Calculated properties

Calculations on Au₃Ga₂Sr [P6/mmm] with rMS-RPBEl yield a volume of 20.6 Å³ per atom.
With DFT (PBEsol), we obtain for Be₃Cd₄S₆Se [R3m] a volume of 20.4 Å³ per atom.